Computed values

HSEsol run on B20 NiSi, -3% biaxial strain in the (001) plane finished: computed band gap = 0.0 eV [experimental value: unstrained NiSi (Pnma): band gap 0 eV (metallic, no gap)]
r2SCAN+D4+SOC run on Hg2Zn3Se4Te (R3m, #160), +0.5% biaxial strain in the (0001) plane (remark: doubtful: the gap is so narrow that the bands may be crossed or inverted) finished: computed band gap = 0.0 eV
WC run on ordered Ba0.5Sr0.5Au2 (P6/mmm, #191) finished: computed band gap = 0.0 eV
DFT-HSE06 run on Zn4As2IBr (I-4, #82) finished: computed band gap = 2.2 eV
vdW-DF3-opt1 run on rutile HfO2 (P4_2/mnm, #136) finished: computed band gap = 3.9 eV [experimental value: HfO2 (monoclinic, P21/c): band gap 5.7 eV]
rVV10 run on Hf3Se2 (I4/mmm, #139), +0.5% uniaxial strain along [110] finished: computed band gap = 0.0 eV
DSH run on K2PdS2 (Cmc21) finished: computed band gap = 3.3 eV
r2SCAN+rVV10 run on Cd2GeTe4 (I-4, #82), on the lattice of Hg2GeTe4 finished: computed band gap = 0.9 eV